r²SCAN+rVV10 run on the (011) surface of polar orthorhombic (Pca21) HfO2, polar axis c, with water at a chemical potential of -1.5 eV from a free molecule's energy at 0 K, lowest termination found, mean of both sides, with H⁺ taken off on the polarization's positive face and H⁺ added on its negative one (remark: this method missed its lab check) finished: surface energy = 1.72 J/m²
r²SCAN+rVV10 run on surface of polar Pca21 ZrO₂ cut parallel to the (011) plane, polar axis c, with water at a chemical potential of -1.5 eV from a free molecule's energy at 0 K, lowest termination found, mean of both sides, with H⁺ taken off on the polarization's positive face and H⁺ added on its negative one (remark: this method missed its lab check) finished: surface energy = 1.62 J/m²
r²SCAN+rVV10 run on the (100) surface of antipolar orthorhombic (Pbca) Hf0.5Zr0.5O2, long axis a, with water at a chemical potential of -1.0 eV from a free molecule's energy at 0 K, lowest termination found (remark: this method missed its lab check) finished: surface energy = 1.12 J/m²